Calculated properties

| crystal | symmetry | system | method | remark | calculated bandgap [eV] |
|---|---|---|---|---|---|
| cubic TcCaF₆(110) | Fm-3m, #225 | t_film = 8.8 Å | HSE06 | - | 0.00 |
| Sr3Cu2Ge3 | Cmcm | (001) surface, 7.9 Å film | HSE06 | - | 0.00 |
| hexagonal Ir₃RuLa₂(10-10) | P6₃/mmc, #194 | t_film = 4.7 Å | HSE06 | - | 0.00 |
| tetragonal VTaNb₂Ge₄Sb₄ | I4mm, #107 | - | MGGAC | - | 0.00 |
| monoclinic PdAg₂O₂(110) | C2/m, #12 | t_film = 5.6 Å | HSE06 | - | 1.13 |
| monoclinic Zn₄HgS₃Te₂(010) | Cm, #8 | t_film = 4.1 Å | r²SCAN | - | 2.61 |
| trigonal BiCo₂O₆(11-20) | P-31m, #162 | t_film = 4.9 Å | HSE06 | doubtful | 1.04 |
| Al₅V | - | (10-10)-oriented film, ~13 Å thick ({11-20} of the parent hexagonal lattice) | r²SCAN | doubtful | 0.00 |
| CaMgO4 | P21/c | - | DD-PBE0 | - | 7.30 |
| orthorhombic Lu₂S₂Te(010) | Immm, #71 | t_film = 5.2 Å | r²SCAN+D3(BJ)-ATM+SOC | - | 2.79 |
| rhombohedral Nb₂Zr₂C₃(11-20) | R-3m, #166 | t_film = 6.4 Å | HSE06 | - | 0.00 |
| trigonal Y₂Cu₂GeSn(11-20) | P3m1, #156 | t_film = 8.7 Å | r²SCAN+SOC | - | 0.00 |
| ZnGeO3 | Pnma | (001) surface, 7.5 Å film | HSEsol | - | 3.12 |
| rhombohedral Ni₃Ge₂ | R-3m, #166 | - | LDA | - | 0.00 |
| tetragonal NiV(110) | P4/mmm, #123 | t_film = 8.8 Å | r²SCAN | - | 0.00 |
| orthorhombic Pt₄Ti(001) | Imma, #74 | t_film = 14.0 Å | HISS | - | 0.00 |